AlGaP$_2$ in P3m1, +2% [1$\bar{1}$00] uniaxial strain, lateral dimensions fixed / DFT (PBE) / strain energy per atom: 3.834 meV/atom / uniaxial stress σ (positive in tension): 2.890 GPa
Ba3NAs in Pm-3m, +1% uniaxial strain along [111], other dimensions held / DFT (LDA) / strain energy per atom: 0.741 meV/atom / uniaxial stress σ (positive in tension): 0.776 GPa
SiO2 in P6422, +0.8% biaxial strain in the (0001) plane / non-SCC DFTB (tight binding) / strain energy per atom: 0.714 meV/atom / average of the two in-plane principal stresses (tension taken as positive): 1.102 GPa
K3NaCr2O8 in P-3m1, -3% uniaxial strain along [0001], other dimensions held / SevenNet-l3i5 (machine-learned potential) / strain energy per atom: 3.351 meV/atom / uniaxial stress σ (positive in tension): -2.262 GPa
InAlSe3 in C2/m, +4.5% uniaxial strain along [100], other dimensions held / SevenNet-0 (machine-learned potential) / strain energy per atom: 8.735 meV/atom / uniaxial stress σ (positive in tension): 2.313 GPa
Li3PS4 in I-42m, +2% uniaxial strain along [110], other dimensions held / PET-OMat-S (machine-learned potential) / strain energy per atom: 1.188 meV/atom / uniaxial stress σ (positive in tension): 0.944 GPa
β-cobalt aluminide, +3% uniaxial strain parallel to [111] / EAM (force field) / strain energy per atom: 8.515 meV/atom / uniaxial stress σ (positive in tension): 7.959 GPa
Bi$_4$SnTe$_7$ in P$\bar{3}$m1, (0001)-plane biaxial strain: +0.75% / rev-vdW-DF2 / strain energy per atom: 0.719 meV/atom / average of the two in-plane principal stresses (tension taken as positive): 0.452 GPa